DFT-LDA gives CdZn₂STe₂ in C222, No. 21 (+2% equibiaxial strain in (001)) a DOS within ~0.2 eV of EF of 0.031 states/eV per atom, an energy relative to the unstrained structure of 4.807 meV/atom and a mean in-plane normal stress in the tension-positive convention of 1.579 GPa.

MS0 predicts that Zr₃Rh₂Cu in P4/mmm, No. 123 has a DOS within ~0.2 eV of EF of 0.742 states/eV per atom.

r2SCAN+SOC predicts that CaAu₅Si₂ in Immm, No. 71 (-1% uniaxial strain parallel to [010]) has a DOS within ~0.2 eV of EF of 0.300 states/eV per atom.

DFT (PBEsol) predicts that Pd₅GaP in P4/mmm, No. 123 has a DOS within ~0.2 eV of EF of 0.124 states/eV per atom, a Hill shear modulus of 74.62 GPa, a Hill-averaged Young's modulus of 198.4 GPa, an elastic stiffness coefficient c11 of 271.7 GPa, an elastic stiffness coefficient c12 of 179.4 GPa and an elastic stiffness coefficient c13 of 136.0 GPa.

DFT-LDA gives BaSrCdLaTe₄ in P2/m, No. 10 a DOS within ~0.2 eV of EF of 0.511 states/eV per atom.

MS-B86bl gives C40 titanium disilicide (ε_biax = +2% in the (10-10) plane, all other strains zero) a DOS within ~0.2 eV of EF of 0.396 states/eV per atom.

DFT (PBEsol) gives MgPd₄Cu₄ in I4/mmm, No. 139 a DOS within ~0.2 eV of EF of 0.365 states/eV per atom.

DFT (PBEsol) predicts that Rh₄AuIn₃ in P4/mmm, No. 123 has a DOS within ~0.2 eV of EF of 0.561 states/eV per atom.